First-principles data

1. hydroxylated monoclinic HfO2(001), with 7.6 bridging OH per nm², then modified (OH replaced by F: 0.9 per nm²), recoil ejection of Hf from the surface, kick along the outward normal to the Hf atom, which has 5 Hf-O and 1 Hf-F bonds to the surface and lies 1.75 Å below the highest atom, 1.06 nm² cell at 0 K, one trajectory after a recoil of 17.22 eV, the departing fragment being the kicked atoms with any ligands that hung on them, less any that have broken away: r²SCAN molecular dynamics (remark: may be off, as the trajectory didn't conserve energy well) magnetic moment within the departing fragment's atomic spheres (at 13.3 fs) 0.00 μB, magnetic moment within the departing fragment's atomic spheres (at 25.3 fs) 0.00 μB, magnetic moment within the departing fragment's atomic spheres (at 40.3 fs) 0.00 μB, magnetic moment within the departing fragment's atomic spheres (at 58.3 fs) 0.00 μB, magnetic moment within the departing fragment's atomic spheres (at 77.8 fs) 0.00 μB, magnetic moment within the departing fragment's atomic spheres (at 103.3 fs) 0.00 μB